Si, gold–carbon defect pair (Au$_\text{Si}$–C$_\text{Si}$), charge 0, spin 1/2, about Cs symmetry, nucleus: Si with 4 Si at 2.36 Å, 3.87 Å from the atom with the most spin by DD-PBE0 on HSE06 geometries (remark: the isotropic part lacks core polarization) -> isotropic hyperfine constant a(²⁹Si) -13.0 MHz, b(²⁹Si) (A∥ = a + 2b) -3.21 MHz
hydroxylated ($\bar{1}$11) surface of monoclinic HfO$_2$ with 2.3 terminal OH/nm² and 2.3 bridging OH/nm², band of the bend of OH bonded to Hf (the higher in wavenumber of 2 such; one mode per cell) at the reacting site after the step O-H* + HfI4 → O-HfI3* + HI, 1.3 nm² cell by DFT-PBEsol (remark: such values missed their lab check in r2SCAN+rVV10; the product may have lower forms) -> ω$_{harm}$ 704 cm-1
gaseous GeH3(hmds), hmds: bis(trimethylsilyl)amido by PBE0-D3(BJ) -> d(Ge-H), centre to ligand 1.532 angstrom, d(Ge-N), centre to ligand 1.846 angstrom, IAO atomic charge at the Ge centre 0.62 e, net atomic charge of the central germanium atom by Bader partitioning 1.61 e
La interstitial in a-SiOCN with 11% H, charge 0, mean over cells' lowest sites by PBEsol on r2SCAN geometries (remark: not checked against measurements; the glass is a bond-switching model; charge or spin leaves the guest in some cells) -> dissolution energy relative to bulk La -1.16 eV, formation energy with μ_La set to the energy of an isolated La atom -5.91 eV
Si substituting for Ir at the Σ3 (111)[1-10] symmetric tilt grain boundary in CsCl-type IrAl, one solute atom per 0.62 nm² by DFT-r2SCAN (remark: not checked against measurements; the fracture surfaces are metastable) -> change in ideal work of separation per segregant atom, Rice-Wang thermodynamic model, segregant remaining at its as-fractured site (negative if embrittling) -1.81 eV, segregation-induced change in ideal work of fracture per unit area, solute staying at its as-cleaved site -0.47 J/m², segregation energy at the free surface without solute redistribution after cleavage, zero at a substitutional site in bulk IrAl (negative = segregates) -4.26 eV
F dopant at the O site of amorphous In-Zn-O with cation ratio In:Zn = 1:3 by HSE06 (relaxed in HSE06) (remark: a learned potential made the glass; not checked against measurements; some sites trap no further electrons; some of its traps are shallow in r2SCAN, and may ionise in a larger cell) -> standard deviation of the ε(+1/-1) transition level across defect sites 0.49 eV
the aqueous cleavage of the Ge-Te bond of GeH2(OH)-TeGeH3 (a cluster model of GeTe) by water, 3 further explicit waters, in pure water, direct path with no adduct by r2SCAN-D4/SMD//B3LYP-D4 (remark: this method missed its lab check) -> Gibbs free energy of the reactant complex relative to the separated reactants at 25 °C 10.5 kJ mol⁻¹, free-energy barrier from the separated reactants for Ge–O bond formation and Ge–Te bond cleavage with hydrogen transfer at 25 °C 55.9 kJ mol⁻¹, ΔG(separated reactants → product complex) at 25 °C 43.8 kJ mol⁻¹
bare W(110) slab, reaction AlCl3 → AlCl2* + Cl* at a full inhibitor layer of (dimethylamino)trimethylsilane (bound by SiMe3(NMe2) → SiC5H14N* + ½ H2; 2.0 per nm²), 1.48 nm² cell, gas at 10 Pa by transition-state theory on rev-vdW-DF2//r2SCAN+rVV10 (remark: not checked against measurements; from a constrained structure, not a true saddle; other bonds change too; the inhibitors move aside, over an unknown barrier; the top may be a constrained point on the way into the layer; with estimated vibrations) -> log10(k_−1/s⁻¹) for the reverse step at 250 °C -1.9
a-SiO$_2$ with an OH site density of 4.1 sites/nm², reaction [C2H2N3]* + Mo(CO)6 → [C2H2N3]Mo(CO)5* + CO at a full inhibitor layer of 1,2,4-triazole (bound by triazole + OH* → C2H2N3* + H2O; 3.4 per nm²), 1.45 nm² cell, gas at 10 Pa by transition-state theory on rev-vdW-DF2//r2SCAN+rVV10 (remark: not checked against measurements; an unconfirmed saddle; one patch of a glass that a learned potential made; the slab has a lower form; with estimated vibrations) -> activation energy of the reaction from the adsorbed state, from the local Arrhenius slope at 250 °C 1.36 eV, log10 of the first-order rate constant for reaction of the adsorbed species, in s⁻¹, at 250 °C -0.1, log10(k_−1/s⁻¹) for the reverse step at 250 °C 4.7, decadic logarithm of the reaction probability per incident molecule at 250 °C -12.9
a-InGaZnO$_4$ at a low density of 4.75 g/cm³, O atom (bonded to 1 In, 1 Ga and 1 Zn at 1.78 to 2.14 Å), defect-free, quenched sample 5 by r2SCAN with semicore states (remark: such values missed their lab check; a learned potential made the glass; the sign means little, as η is near 1) -> ¹⁷O quadrupole coupling constant (C_Q) 3.76 MHz
Si$_2$ON$_2$ in Cmc2$_1$, #36, strontium on the silicon site by DFT-HSE06 (remark: a further charge may be stable) -> most positive stable charge state 2 e, q$_{min}$ (lowest stable charge state) -2 e
glassy HfSiO$_4$, one H2 molecule, at one cell's bottleneck, in a ring of 3 Hf, 4 Si and 7 O atoms, centred 1.95 Å from the nearest atom of the undisturbed glass, closest contact H to O 2.09 Å by r2SCAN+rVV10 (remark: not checked against measurements; a learned potential made the glass) -> energy barrier for permeation from the gas phase to the highest saddle point on the most favourable path through the glass 0.73 eV, migration barrier from the lowest-energy site to the highest saddle point on the most favorable path through the glass 1.02 eV, permeation-barrier zero-point correction ΔE$_{ZPE}$ 0.14 eV
amorphous multicomponent oxide with In, Ga and Zn cations in a mole ratio of 1:3:2, O atom (bonded to 2 Ga and 1 Zn; to 2 Ga and 2 Zn without the defect; 2.54 Å from the defect) at interstitial H (charge -1; as H on metal; nearest metals Ga at 1.6 Å, Ga at 2.4 Å, Zn at 2.4 Å, Ga at 2.8 Å and Zn at 2.9 Å) by LAK on r2SCAN geometries (remark: such values missed their lab check; a learned potential made the glass; usually not the lowest form at this charge; includes a lasting rearrangement of the glass) -> ¹⁷O quadrupole coupling constant (C_Q) 5.10 MHz
bare (110) face of Mo, one impact of a neutral 5 eV H atom, incident along the normal, aimed at a point 0.1 Å from the highest Mo atom, on a line that passes 0.10 Å from Mo at the top and 1.47 Å from Mo 2.1 Å below the top, slab at 0 K, depths below the host's highest atom, negative above it by r2SCAN molecular dynamics (remark: one trajectory, not a mean; leaves out the loss to the electrons, which may be larger) -> net potential-energy increase ΔE$_p$ after 10.5 fs -1.17 eV, net potential-energy increase ΔE$_p$ after 56 fs 0.15 eV
glassy Al$_2$SiO$_5$, reaction Si-O + NH3 → Si-NH2 + H-O of one molecule with one Si-O bond, at one 1.66 Å bond picked as typical, with the attacked Si bonded to 4 O, and the leaving O to 1 Si and 2 Al at angles of 106° and 116° to the bond by PBE0-D3(BJ) on r2SCAN+rVV10 geometries (remark: not checked against measurements; a learned potential made the glass; other bonds change too; the search is unsure in glasses with a metal) -> energy of the unreacted molecule adjacent to the bond vs. the isolated molecule and guest-free glass -0.72 eV
bare Pt(111) slab, tricarbonyl(trimethylenemethane)ruthenium adsorbed on a full inhibitor layer of acetylacetone (enol) (bound by Hacac → C5H7O2* + ½ H2; 2.4 per nm²), 1.67 nm² cell by r2SCAN+rVV10 (remark: not checked against measurements) -> E$_{ads}$ of the molecule (negative = bound) -0.68 eV
a-Si$_3$N$_4$ slab terminated by NH$_2$ (4.3 nm⁻²) and NH (4.3 nm⁻²), Mo(CO)6 adsorbed on a full inhibitor layer of hexafluoroacetylacetone (enol) (bound by Hhfac + NH2* → C5HO2F6* + NH3; 1.7 per nm²), less one molecule per cell,, 1.16 nm² cell, gas at 10 Pa by transition-state theory on ωB97M-V//r2SCAN+rVV10 (remark: not checked against measurements; one patch of a glass that a learned potential made; the slab has a lower form; with estimated vibrations) -> lg θ$_{eq}$ for molecular adsorption at 250 °C, with no reactions considered -5.7
magnesium and titanium co-doped AlN, hexagonal BN-like polymorph with planarity enforced, 4.17% and 4.17% of cation sites respectively, stress-free, one quasi-random Al44Mg2Ti2N48 cell by r2SCAN+rVV10 -> crystal volume per cation-sublattice site 19.65 Å^3, c-to-a ratio 1.253
individual Cd atom on free-standing graphene with a pore-6 defect (six atoms of one ring removed) and 6 N substitutionals on the rim sites by RPBE on r2SCAN+rVV10 geometries (remark: the same calculation in r2SCAN+rVV10 missed its lab check) -> depth of the deepest binding site below the free-atom energy (positive if bound) 0.90 eV, energy at the most stable site relative to an adatom on the pristine sheet -1.02 eV
Si-H bond cleavage in Si(SiH$_3$)$_3$-H (Si cluster model) by aqueous HCl, 3 further explicit waters, etchant at 1 mol/L, its parts already together, direct path with no adduct by r2SCAN-D4/SMD//B3LYP-D4 (remark: this method missed its lab check) -> overall free-energy barrier ΔG‡ (25 °C, largest climb from the reactants or any earlier minimum) 96.0 kJ mol⁻¹, log10 of the Eyring rate constant per bond (s⁻¹) at 25 °C and 1 M preassociated etchant -4.0
amorphous Ga-Zn oxide (Ga:Zn = 1:5), Zn atom (bonded to 4 O; 2.79 Å from the defect) at interstitial H (charge -1; as H on metal; nearest metals Ga at 1.6 Å, Zn at 2.0 Å, Zn at 2.8 Å, Zn at 2.9 Å and Zn at 3.1 Å) by DFT-r2SCAN (remark: such values missed their lab check; a learned potential made the glass; usually not the lowest form at this charge; includes a lasting rearrangement of the glass) -> C_Q (e²qQ/h) of ⁶⁷Zn -7.6 MHz, EFG tensor asymmetry 0.56
Al$_2$O$_3$(0001) (α phase, clean surface), ordered monolayer of the thiol C11H24S (R-SH → RS* + H*, R = undecyl, H* on a surface anion), 3.41 molecules per nm², 2 per cell by optB88-vdW on rev-vdW-DF2 geometries (remark: this kind of calculation missed its lab check; such changes were mostly too negative) -> work function change upon coating (vacuum level shift, no band bending) 0.94 eV
Cu, molybdenum-vacancy complex (Mo$_\text{Cu}$–v$_\text{Cu}$), in the lowest form on its migration path by DFT-PBEsol (remark: a rival form or path lies close; this method missed its lab check) -> relaxation volume 1.2 Å^3
Re$_2$SbO$_6$ in C2/c, #15, r2SCAN structure, axes b < c < a by r2SCAN + Boltzmann transport with a constant relaxation time (remark: this method missed its lab check on Hall coefficients for a constant mean free path; so anisotropic that a polycrystal's value can lie far from the mean; numerically unsure, as it hardly conducts in one direction) -> direction-averaged ordinary low-field Hall coefficient R$_H$ at 295 K (negative for electrons) -5.68 ×10⁻¹⁰ m³/C
CuI adsorbed on Al-terminated θ-CuAl2(001) precovered with 10.9 Al per nm², 1.46 nm² cell by rev-vdW-DF2 (remark: this method missed its lab check on clean surfaces; an adsorbed state may be short-lived; it may split as it lands) -> surface binding energy of the adsorbate, E$_b$ (negative if bound) -3.60 eV, change in adsorption energy relative to the clean surface (positive = weaker binding) -0.41 eV
interstitial N inside the layer in free-standing monolayer 2H-MoS2 by rev-vdW-DF2 (remark: the same atoms are lower as another defect; not checked against measurements) -> formation energy for charge state q = 0, with N$_2$ gas as the source 3.70 eV
ZrCoP in Pnma, #62, r2SCAN structure, axes b < a < c by PBEsol + Boltzmann transport with a constant relaxation time (remark: the same calculation in r2SCAN missed its lab check on Hall coefficients for a constant mean free path) -> normal Hall coefficient at 295 K (low field along a, negative for n-type conduction) -147 ×10⁻¹⁰ m³/C, low-field ordinary Hall constant at 295 K for a field applied along the b direction (positive if hole-like) 8.18 ×10⁻¹⁰ m³/C, ordinary Hall resistivity per unit field ρ$_H$/B at 295 K for weak B along c (negative for electron-like conduction) 92.6 ×10⁻¹⁰ m³/C, direction-averaged ordinary low-field Hall coefficient R$_H$ at 295 K (negative for electrons) -15.6 ×10⁻¹⁰ m³/C
clean (110) surface of NiAl, Al atom (bonded to C and 2 Cl, and to Ni of the surface) of intact adsorbed AlMeCl2, coverage 1.08 per nm² by RPBE ΔSCF on r2SCAN+rVV10 geometries (remark: not checked against measurements) -> core-level Al 2p3/2 binding-energy shift (relative to Al bonded to C and 2 Cl in gaseous AlMeCl2, after adding the adsorbate-free surface's work function) -3.44 eV
TiN in Fm-3m, free-standing 0.42 nm thick (100) film, 2 atomic layers, 300 K, current along [011] by PBEsol on rescaled r2SCAN geometries (remark: not checked against measurements) -> Sharvin conductance per unit width with E$_F$ shifted by -0.2 eV 6.92 G₀/nm, Sharvin conductance per unit width with E$_F$ shifted by -0.1 eV 6.58 G₀/nm, Sharvin conductance per unit width with E$_F$ shifted by +0.1 eV 8.92 G₀/nm, Sharvin conductance per unit width with E$_F$ shifted by +0.2 eV 9.82 G₀/nm
PdAl$_2$ in Fm$\bar{3}$m, #225, r2SCAN structure by PBEsol + Boltzmann transport with a constant mean free path (remark: not checked against measurements) -> transverse orbital magnetoresistance Δρ/ρ at Bλ = 100 T nm (averaged over three axes) 0.46 %, transverse orbital magnetoresistance Δρ/ρ at Bλ = 1000 T nm (averaged over three axes) 16 %, longitudinal orbital MR ratio [ρ(B) − ρ(0)]/ρ(0) at Bℓ = 100 T nm, three-axis mean 0.28 %, longitudinal orbital MR ratio [ρ(B) − ρ(0)]/ρ(0) at Bℓ = 1000 T nm, three-axis mean 8.9 %
Sr and Ti co-doped wurtzite AlN (25% and 25% of cation sites, respectively), stress-free, one quasi-random Al24Sr12Ti12N48 cell, single domain by r2SCAN+rVV10 (remark: not checked against measurements) -> piezoelectric modulus e$_{33}$ 1.50 C m⁻², piezoelectric modulus e$_{31}$ -0.29 C m⁻², piezoelectric modulus e$_{15}$ -0.28 C m⁻², thin-film piezoelectric stress constant e31,f (clamped) -1.05 C m⁻²
bare C54-TiSi2(001), surface Ti atom (bonded to H and 8 Si, and to C and Al of the adsorbate; 0.1 Å above the adsorbate-free surface's top heavy atom) beside intact adsorbed AlMe3, coverage 0.64 per nm² by RPBE ΔSCF on r2SCAN+rVV10 geometries (remark: its lab check passed, but had no case like this; the thin slab distorts; the surface is metastable, as it has a lower form; a bond of the surface opens) -> titanium 2p3/2 core-electron binding energy shift (ΔCEBE) from the same level in the substrate 0.64 eV